Compound; Case; Method; Remark; Result
missing O atom with H added, near the boundary of amorphous HfO2 on amorphous SiO2; a-HfO2 side of interface 1, d = 2.0 Å; TASK; "one site in one model; a metastable level in HSE06; the glass itself may hold the carrier; the same calculation in HSE06 missed its lab check"; transition level above valence band of amorphous HfO2 (+1/0) 4.77 eV
substitutional hafnium (Hf_Al) near the interface in an amorphous HfO2-on-Al2O3 stack, both layers amorphous; within a-Al2O3, 0.4 Å beyond interface 1, first shell of 5 O; r2SCAN meta-GGA; "one site in one model; the glass itself may hold the carrier; not converged with the cell's size; the same calculation in HSE06 missed its lab check"; "transition level above valence band of amorphous HfO2 (+1/0) 3.64 eV; transition level above valence band of amorphous HfO2 (0/-1) 3.75 eV"